Calculated properties

When a neutral Mg vacancy in ordered Mg0.5Zn0.5O (P-4m2) (32-atom host supercell) is calculated with GGA-PBEsol, the net spin magnetic moment per cell is 2 μ_B and the largest on-site spin moment is 0.257 μ_B.
When a neutral Te-on-Sb antisite in YGe2SbTe5 (P3m1) (36-atom host supercell) is calculated with rev-vdW-DF2 (remark: doubtful: the moment doesn't fit the electron count, so bands are partly filled on this k-mesh), the net spin magnetic moment per cell is 0.556 μ_B and the largest on-site spin moment is 0.111 μ_B.
We ran r²SCAN on a neutral Cd vacancy in CdMgO2 (P3m1) (36-atom cell) and found that its net spin magnetic moment per cell is 2 μ_B and its largest on-site spin moment is 0.353 μ_B.
We ran GGA-PBE on an Ir substitutional on Pt in TiPtSi (F-43m) (substitution level 1/8) (remark: doubtful: the moment doesn't fit the electron count, so bands are partly filled on this k-mesh) and found that its net spin magnetic moment per cell is 0.698 μ_B and its largest on-site spin moment is 0.078 μ_B.
When a N substitutional on S in a sheet of MoSSe (biaxial ε∥ = +1%, doping level 1 in 12) is calculated with GGA-PBEsol, the net spin magnetic moment per cell is 1 μ_B and the largest on-site spin moment is 0.193 μ_B.
When a Sn substitutional on Sc in calcite-type ScBO3 (with 25% tin) is calculated with LDA, the net spin magnetic moment per cell is 0.933 μ_B and the largest on-site spin moment is 0.541 μ_B.
We ran GGA-PBEsol on V substituting for Ti in Ruddlesden-Popper Sr2TiO4 (I4/mmm) (1 in 5) and found that its net spin magnetic moment per cell is 0.999 μ_B and its largest on-site spin moment is 0.752 μ_B.
We ran GGA-PBE on a Sn substitutional on As (site 5 of 5) in Ga3Al3PAs5 (P3m1) (with 6.67% tin) (remark: doubtful: the moment doesn't fit the electron count, so bands are partly filled on this k-mesh) and found that its net spin magnetic moment per cell is 0.556 μ_B and its largest on-site spin moment is 0.107 μ_B.
When a neutral Ga vacancy (site 4 of 4) in InGa4AlN6 (Cm) (36-atom cell) is calculated with GGA-PBEsol (remark: doubtful: the moment doesn't fit the electron count, so bands are partly filled on this k-mesh), the net spin magnetic moment per cell is 2.677 μ_B and the largest on-site spin moment is 0.233 μ_B.
We ran GGA-PBE on a neutral N vacancy (site 2 of 4) in alpha-Si3N4 (P31c) (28-atom host supercell) and found that its net spin magnetic moment per cell is 1 μ_B and its largest on-site spin moment is 0.050 μ_B.
We ran PBE+D3(BJ) on Ti substituting for Bi (site 1 of 3) in Bi3SbSe3Te3 (P1) (1 in 9) (remark: doubtful: the moment doesn't fit the electron count, so bands are partly filled on this k-mesh) and found that its net spin magnetic moment per cell is 0.767 μ_B and its largest on-site spin moment is 0.547 μ_B.
When a neutral Zr vacancy in ordered Hf0.5Zr0.5O2 (Cmmm) (24-atom host supercell) is calculated with GGA-PBE (remark: doubtful), the net spin magnetic moment per cell is 3.997 μ_B.
We ran GGA-PBEsol on neutral interstitial N in ordered Sc0.5Al0.5N (P3m1) (36-atom host supercell) and found that its net spin magnetic moment per cell is 1 μ_B and its largest on-site spin moment is 0.187 μ_B.
When a N substitutional on O (site 3 of 6) in TaNbO5 (Pmm2) (with 5% nitrogen) is calculated with GGA-PBEsol, the net spin magnetic moment per cell is 1.001 μ_B.
When a Li substitutional on Zn in ordered Mg0.5Cd0.25Zn0.25O (Pm) (1 in every 4, with -1% equibiaxial strain parallel to (001) in the ordered crystal's frame) is calculated with GGA-PBEsol (remark: doubtful: the moment doesn't fit the electron count, so bands are partly filled on this k-mesh), the net spin magnetic moment per cell is 0.671 μ_B and the largest on-site spin moment is 0.105 μ_B.
We ran GGA-PBE on an As substitutional on S (next to 4 Hg) in ordered Mg0.25Hg0.5Zn0.25S (Pmm2) (with 25% arsenic) (remark: doubtful) and found that its net spin magnetic moment per cell is 0.428 μ_B and its largest on-site spin moment is 0.137 μ_B.